Task: estimate the PW6B95-D3(BJ)//ωB97X-D3(BJ) result for the gas-phase formation of WCl$_{4}$I and HCl from WCl$_{5}$ and HI by protonolysis (remark: the same calculation in ωB97M-V missed its lab check on transition metals' reaction enthalpies; strong spin-orbit coupling is left out).
Answer: ΔH of reaction at 298 K -7.8 kJ mol⁻¹

Q: What does ωB97M(2)//PBE0-D3(BJ) give for the gas-phase reaction CH3CH(CH3)CH2CH(CH3)CH3 → CH3CH(CH3)CH2CHCH3 + CH3 (remark: not checked against measurements)?
A: The molar reaction enthalpy at 298 K is 372.1 kJ mol⁻¹.

Q: What does PW6B95-D3(BJ)//ωB97X-D3(BJ) give for the gas-phase protolysis MoOCl4 + (CH3)2NNH2 → MoO(CH3N(CH3)NH)Cl3 + HCl (remark: the same calculation in ωB97M-V missed its lab check on transition metals' reaction enthalpies)?
A: The ΔH of reaction at 298 K is -66.7 kJ mol⁻¹.

Task: estimate the PBE0-D3(BJ)//ωB97X-D3(BJ) result for the gas-phase reaction Si(CH3)2(N(CH3)2)2 + SiH(NH2)3 → SiH(CH3)2(N(CH3)2) + Si(NH2)3(N(CH3)2) (second reactant: a molecular model of a hydride on nitride; surface modeled: silicon nitride) (remark: not checked against measurements).
Answer: ΔH of reaction at 298 K -1.2 kJ mol⁻¹

Q: What does CCSD(T)//PBE0-D3(BJ) give for the gas-phase reaction SiH3Et → SiH4 + C2H4 (remark: not checked against measurements)?
A: The enthalpy change of the reaction at 298 K is 117.6 kJ mol⁻¹.

Q: What does PW6B95-D3(BJ)//ωB97X-D3(BJ) give for the gas-phase silylation CoCp(CO)2 + SiH4 → Co(SiH3)(CO)2 + CpH (remark: not checked against measurements; a ground state's spin is unsure)?
A: The ΔH of reaction at 298 K is 184.4 kJ mol⁻¹.

Q: What does PW6B95-D3(BJ)//ωB97X-D3(BJ) give for the gas-phase reaction HCl + Si(OH)3(Si(OH)3) → SiH(OH)3 + SiCl(OH)3 (second reactant: a molecular model of an oxygen vacancy, which is an Si-Si bond; surface modeled: silica) (remark: not checked against measurements)?
A: The ΔH of reaction at 298 K is -119.2 kJ mol⁻¹.

Q: What does ωB97M-V//PBE0-D3(BJ) give for the gas-phase reaction SeH(OEt) → SeH(OH) + C2H4 (remark: not checked against measurements)?
A: The enthalpy change of the reaction at 298 K is 67.2 kJ mol⁻¹, the ΔG$_{rxn}$ at 298 K and 1 bar is 22 kJ mol⁻¹, the ΔG$_{rxn}$ at 500 K and 1 bar is -10 kJ mol⁻¹ and the ΔG$_{rxn}$ at 700 K and 1 bar is -41 kJ mol⁻¹.